First-principles data

DFT-HSE06 run on orthorhombic Mn3Ni5Pt2(110) slab (space group Pmmm), film thickness 8.4 Å finished: density of states N(E) averaged over approximately EF ± 0.2 eV = 0.237 states/eV per atom, spin polarization near the Fermi level = -33.18 %, largest local magnetic moment (spin contribution) = 4.218 μB
DFT-HSE06 run on MnTiF6 (space group Fm-3m), (001) surface, 15.8 Å film finished: calculated band-gap energy = 4.02 eV
r2SCAN+D3(BJ) run on monoclinic Br4MnPb (space group P2/m) finished: largest local magnetic moment (spin contribution) = 4.627 μB
DFT (LDA) run on B2 RuTi(110) slab (space group Pm-3m), film thickness 6.5 Å (remark: doubtful: it includes the strain energy of another functional's geometry) finished: surface energy per unit area = 3.11 J/m^2
DFT-PBEsol run on tetragonal Ir4Mo5Rh(110) slab (space group P4/mmm), film thickness 7.7 Å finished: work function = 4.75 eV
DFT-HSE06 run on monoclinic Au4Mg2Sn (space group C2/m) finished: density of states N(E) averaged over approximately EF ± 0.4 eV = 0.256 states/eV per atom
DFT (LDA) run on HfWO4 (space group P4/nmm), (100) surface, 7.1 Å film (remark: doubtful: the cells may differ in a second way, such as a distortion that only some of them made, so their differences needn't come from the stated change) finished: work function = 3.83 eV
DFT-r2SCAN run on tetragonal AgAlCd2Te4 (space group I-42m) finished: reciprocal of the direction-averaged inverse hole effective mass = 0.328 m_0, Hill shear modulus = 15.64 GPa, aggregate Young's modulus Y (VRH) = 41.90 GPa, C11 = 57.12 GPa, C12 = 36.37 GPa, C13 = 37.49 GPa
DFT-PBEsol run on Na2GaAlO4 (space group I-4) finished: average volume per atom = 12.6 Å^3/atom
DFT-PBEsol run on TiCr2Mn (space group F-43m), Sn substituting for Cr (next to 4 Cr and 4 Ti), 1 in 16 finished: substitution energy E_sub = 1.01 eV
DFT-HSE06 run on Ge3PO4F3 (space group P1) finished: unit-cell parameter a = 4.688 Å, unit-cell edge length b = 6.953 Å, lattice parameter c = 7.335 Å
DFT (LDA) run on Sr4Cu2Al3 (space group C2/m) finished: density of states N(E) averaged over approximately EF ± 0.2 eV = 0.684 states/eV per atom
DFT-r2SCAN run on tetragonal Au2BaP2Sr (space group I-4m2) finished: unit-cell parameter a = 4.407 Å, lattice parameter c = 15.14 Å, calculated density = 7.688 g/cc, mean distance to the closest neighbouring atom = 2.722 Å, mean separation ⟨d⟩ between phosphorus and its 3 closest neighbors = 2.456 Å
DFT-r2SCAN run on orthorhombic NbPtSi(010) slab (space group Pnma), film thickness 3.8 Å finished: work function = 4.51 eV
DFT-PBEsol run on triclinic GaIn3Se4Te4 (space group P1) finished: effective mass of electrons = 0.14 m_0
DFT-r2SCAN run on hexagonal C2Hf4InMg (space group P-6m2), Hg dopant on an In site, 1 of 4 replaced finished: relative change in volume per atom = -0.220 %
DFT-r2SCAN run on triclinic CsHg2Rb (space group P-1) finished: density of states N(E) averaged over approximately EF ± 0.4 eV = 0.646 states/eV per atom, mixing energy relative to CsHg and RbHg in the P-1 structure = 3.045 meV per atom
PBE0 run on triclinic Cs3PSe7Sn (space group P-1), neutral Se monovacancy (site 4 of 7), simulation box of 24 atoms finished: calculated largest gap near EF = 2.897 eV, calculated E_gap (HOMO-LUMO) = 2.897 eV [measured: undoped Cs3PSe7Sn (triclinic, P-1): band gap = 2.09 eV]
HLE16 run on LiBa2CuP2 (space group P-6m2), (11-20) surface, 8.6 Å film finished: VBM depth below vacuum = 3.45 eV
DFT-r2SCAN run on trigonal Ca2CuNi3Si2(11-20) slab (space group P3m1), film thickness 7.9 Å finished: surface energy per unit area = 1.51 J/m^2
r2SCAN+D3(BJ) run on monoclinic GaIn3Se3Te (space group Cm), Br dopant on a Te site (next to 3 In), 1 of 6 replaced finished: substitution energy E_sub = 0.11 eV
DFT-PBEsol run on tetragonal GeSiZr4 (space group P4/mcc) finished: wavenumber of the lowest-lying optical phonon at the Brillouin zone centre (negative if imaginary) = 129.2 cm^-1
DFT-r2SCAN run on Ti3W (space group Cmcm), neutral W-on-Ti antisite (14-fold site), 32-atom cell finished: largest displacement magnitude among host-lattice atoms = 0.092 Å
rev-vdW-DF2 run on MgPdGa (space group P-6m2), neutral Pd vacancy, 36-atom cell, from the pure elements (remark: doubtful: it includes the strain energy of another functional's geometry) finished: formation energy = 1.78 eV
AM05 run on tetragonal GeLa2Ru2Si (space group P4mm), neutral Ru interstitial, 24-atom simulation cell, with respect to the elemental phases (remark: doubtful: it includes the strain energy of another functional's geometry) finished: formation energy = 1.13 eV
DFT (LDA) run on orthorhombic B6Ni3Y2(010) slab (space group Cmmm), film thickness 4.3 Å (remark: doubtful: it includes the strain energy of another functional's geometry) finished: surface energy per unit area = 3.09 J/m^2
mBEEF run on hexagonal SbSc2Se(11-20) slab (space group P-6m2), film thickness 7.9 Å (remark: doubtful: it includes the strain energy of another functional's geometry) finished: surface energy per unit area = 0.86 J/m^2
DFT-PBEsol run on hexagonal Ge3Ti5 (space group P63/mcm), vanadium dopant on a Ge site, 1 of 12 replaced finished: density of states N(E) averaged over approximately EF ± 0.4 eV = 0.821 states/eV per atom
HISS run on tetragonal BaGaIr2Sn (space group P4/nmm), neutral Sn-on-Ir antisite defect (4-fold site), simulation box of 30 atoms finished: density of states N(E) averaged over approximately EF ± 0.4 eV = 0.397 states/eV per atom
DFT-r2SCAN run on monoclinic Hf4N8Zr3 (space group C2/m) finished: density of states N(E) averaged over approximately EF ± 0.4 eV = 0.196 states/eV per atom
DFT-PBEsol run on monoclinic Hg2S4SeZn3 (space group Cm) finished: average volume per atom = 22.0 Å^3/atom
DFT-HSE06 run on hexagonal Al3CuGe2Zr3 (space group P-62m), Si dopant on a Ge site, 1 of 6 replaced finished: density of states N(E) averaged over approximately EF ± 0.4 eV = 0.256 states/eV per atom